* BaGeO3 (barium metagermanate) (#19): DFT (PBE) volume per atom 17.7 Å³ per atom